With r2SCAN, we obtain for interstitial Mo in monoclinic ZrO2 (P21/c) a distance from the Mo atom to its nearest neighbour, O (charge -2) of 2.15 Å.
Calculations on Mo on Ba's site in rhombohedral BaTiO3 (R3m) with HSE06 (remark: this charge state isn't settled) yield a distance from the Mo atom to its nearest neighbour, O (charge +4) of 1.64 Å, a displacement of the Mo atom from the lattice site (charge +4) of 1.17 Å, a distance from the Mo atom to its nearest neighbour, O (charge +3) of 1.64 Å, a displacement of the Mo atom from the lattice site (charge +3) of 1.10 Å, a distance from the Mo atom to its nearest neighbour, O (charge +2) of 1.97 Å and a displacement of the Mo atom from the lattice site (charge +2) of 1.14 Å.